DFT results

Compound & Case & Theory & Remark & Result \\
\hline
a 4-layer stack of H-MoTe2 in AbA CaC AcA CaC stacking & sites lettered from the bottom, anions in capitals & rev-vdW-DF2 & not checked against measurements & ΔV (electrostatic potential averaged over atomic sites, layer 2 − layer 1, counted from the bottom) 63.9 mV; ΔV (electrostatic potential averaged over atomic sites, layer 3 − layer 2, counted from the bottom) 1.8 mV; ΔV (electrostatic potential averaged over atomic sites, layer 4 − layer 3, counted from the bottom) -9.4 mV \\
the aqueous cleavage of the In-N bond of In(OH)2(H2O)-NHIn(OH)2(H2O) (a cluster model of InN) by HF2⁻ & 3 further explicit waters, etchant at 1 mol/L, a path on which the metal first binds the new group & LC-ωPBE-D3(BJ)/SMD//B3LYP-D4 & this method missed its lab check; includes the metal's uptake of water; the metal may hold too few waters; forms with a further bridge, which can be much lower, were left out & ΔG of the product complex vs. separated reactants (25 °C) -44.7 kJ/mol \\
amorphous 2:1:1 indium-gallium-zinc oxide & Zn atom (bonded to 6 O; to 4 O without the defect; 3.79 Å from the defect) at an O vacancy (charge +2; the missing O was bonded to 3 In and 1 Zn; nearest metals In at 2.4 Å, Zn at 2.5 Å, In at 2.6 Å, In at 2.6 Å and In at 3.4 Å) & DFT-r2SCAN & not checked against measurements; a learned potential made the glass; without the cell's charged background, about 0.2 eV higher per unit of positive charge; with the core hole its sign may differ & initial-state Zn 1s core-level binding energy shift relative to the Zn average in the defect-free film -0.08 eV; Zn 1s binding energy shift without final-state effects, relative to the same atom in the absence of the defect -0.24 eV \\
F-43m InP containing 6.1×10²⁰ cm⁻³ of Si_P defects (3.12% of P sites) & neutral dopants in a periodic supercell, lattice constants fixed at the undoped r2SCAN+rVV10 values, without SOC & HSE06 on r2SCAN geometries & this method missed its lab check & shift of the absorption edge to higher energy 0.234 eV; hole effective mass from the plasma frequency 0.494 m_e; Drude plasma frequency 1.31 eV \\